Calculated properties

Q: What does r2SCAN+rVV10 give for the reaction Ge-Se + HF → Ge-F + H-Se of one molecule with one Ge-Se bond in a-GeSe2 (at one 2.41 Å bond picked as typical, with the attacked Ge bonded to 4 Se, and the leaving Se to 2 Ge at an angle of 103° to the bond, at the transition state) (remark: a learned potential made the glass; a higher saddle may lie on the way)?
A: The Bader atomic charge Q of the attacked germanium centre is 1.27 e, the q_Bader(leaving Se) is -0.14 e, the Bader charge on the F atom of the molecule is -0.76 e and the Bader charge of the transferred hydrogen is -0.03 e.